When ScAl2YO6 [P1, #1] is calculated with PBEsol, the θ_D from elastic constants is 570.4 K.
We ran LDA on LaNa2KI6 [R3, #146] (ε_biax = +1% in the (0001) plane) and found that its calculated band gap is 3.15 eV.